BLYP gives a (001) slab of CoPd$_{2}$ (space group Immm, No. 71) (film 4.0 angstroms in thickness) an electron work function of 4.20 eV. LDA predicts that a thin (110)-oriented layer of Sr$_{2}$MgZn (around 8 angstroms thick, outermost magnesium swapped out for thallium) has an electron work function of 2.26 eV. vdW-DF-cx gives a thin (001)-oriented layer of SrCo$_{4}$Ge$_{6}$ (ca. 8 Å thick, in the ordered crystal's own setting, outermost Ge sites occupied by Sn) an electron work function of 4.69 eV. r2SCAN+SOC gives the (10-10) surface of Hf2As (space group P-62m) (12.5 Å film) an electron work function of 3.97 eV. r2SCAN predicts that a (001) slab of Sc$_{2}$BiO (space group P4/nmm, No. 129) (film 8.3 angstroms in thickness) has an electron work function of 3.17 eV. r2SCAN predicts that the (11-20) surface of SrNi2Ge (space group R-3m) (8.2 Å film) has an electron work function of 3.42 eV. HISS predicts that the (110) surface of Hf2NbGa (space group P4/mmm) (4.9 Å film) has an electron work function of 4.44 eV. PBEsol gives a (010) slab of Ti$_{2}$Nb$_{2}$CN$_{3}$ (space group C2/m, No. 12) (film 7.6 angstroms in thickness) an electron work function of 3.45 eV. WC gives the (001) surface of Ru3Rh2CoAl6 (space group Immm) (18.8 Å film) an electron work function of 4.69 eV. r2SCAN predicts that a (010) slab of Y$_{5}$HfN$_{6}$ (space group C2/m, No. 12) (film 15.2 angstroms in thickness) has an electron work function of 2.56 eV. rev-vdW-DF2 predicts that a (0001) slab of RuRh$_{3}$ (space group P6$_{3}$/mmc, No. 194) (film 8.6 angstroms in thickness) has an electron work function of 5.54 eV. PBEsol predicts that a (101) slab of Zr$_{2}$TiZn$_{3}$ (space group P4/mmm, No. 123) (film 12.2 angstroms in thickness) has an electron work function of 4.00 eV. r2SCAN gives a (100) slab of Ti$_{3}$MoIr$_{2}$ (space group Cmmm, No. 65) (film 6.5 angstroms in thickness) an electron work function of 4.66 eV. HSEsol gives a (100) slab of ScSbTe (space group Pnma, No. 62) (film 15.0 angstroms in thickness) (remark: doubtful: this k-mesh is coarse for a metal) an electron work function of 4.91 eV. HSEsol predicts that a (100) slab of Ag$_{4}$Al$_{5}$ (space group P$\bar{1}$, No. 2) (film 8.1 angstroms in thickness) has an electron work function of 4.15 eV. rVV10 gives a 2D sheet of triniobium octabromide (Nb$_{3}$Br$_{8}$) (space group P$\bar{3}$m1, No. 164) (layer number N = 1) an electron work function of 4.59 eV. PBEsol predicts that a (110) slab of Hf$_{4}$ZrC$_{5}$ (space group I4/m, No. 87) (film 10.3 angstroms in thickness) has an electron work function of 3.76 eV. HSE06 predicts that a (110) slab of Nb$_{4}$Mo$_{3}$Cr (space group P4/mmm, No. 123) (film 9.0 angstroms in thickness) has an electron work function of 4.48 eV. r2SCAN predicts that a (11$\bar{2}$0) slab of Ir$_{2}$Co$_{3}$Ag (space group P3m1, No. 156) (film 6.6 angstroms in thickness) has an electron work function of 4.47 eV. r2SCAN gives a (110) slab of Ca$_{3}$Zn$_{2}$Ga (space group P4/mmm, No. 123) (film 7.6 angstroms in thickness) an electron work function of 3.18 eV. r2SCAN gives a thin (100)-oriented layer of Zr$_{2}$Ni$_{2}$Sb (ca. 10 Å thick, in the ordered crystal's own setting, outermost Ni sites occupied by Cu) an electron work function of 3.79 eV. r2SCAN predicts that a (10$\bar{1}$0) slab of Mg$_{3}$Y$_{3}$Ir$_{2}$Au (space group P$\bar{6}$2m, No. 189) (film 19.1 angstroms in thickness) has an electron work function of 2.98 eV. r2SCAN+D3(BJ)-ATM predicts that a (10$\bar{1}$0) slab of Mg$_{3}$Pt$_{2}$PdGa$_{3}$ (space group P$\bar{6}$2m, No. 189) (film 6.0 angstroms in thickness) (remark: doubtful) has an electron work function of 3.88 eV. LDA predicts that a thin (010)-oriented layer of Ru$_{2}$PtGa$_{3}$ (~13 Å slab cut parallel to {110} of the cubic parent structure, with Cu occupying the outermost Ru sites) has an electron work function of 5.04 eV.